Simulation summary

CH2CH2CH2CH2CHCH ring adsorbed on Ru(10-11) by RPBE//rev-vdW-DF2 (remark: the same calculation in rev-vdW-DF2 missed its lab check) -> adsorption energy E_ads (negative = bound) -0.30 eV, formation energy ΔEf with respect to gaseous CH4 and H2 5.72 eV
AlCl* → Al* + Cl* on NiAl(110) (Al/Ni termination) by RPBE//rev-vdW-DF2 (remark: the saddle has no imaginary mode on a rigid slab) -> activation energy from the adsorbed reactant 1.47 eV, transition-state energy relative to the gas-phase reactant -0.54 eV
gaseous FeO2, name: iron dioxide by ωB97M-V without VV10//ωB97X-D3(BJ) (remark: not checked against measurements; a ground state's spin is unsure) -> mean static electronic polarizability volume α′ 5.58 Å^3
an isolated pair of neutral Al and K atoms, lowest electronic state found, relative to the separate atoms by scalar-relativistic LDA (remark: not checked against measurements) -> interaction energy ΔE_int at 0.9 Å 111.0 eV, interaction energy ΔE_int at 1 Å 77.40 eV, interaction energy ΔE_int at 1.1 Å 52.47 eV, interaction energy ΔE_int at 1.2 Å 35.32 eV, interaction energy ΔE_int at 1.3 Å 23.90 eV, interaction energy ΔE_int at 1.4 Å 16.38 eV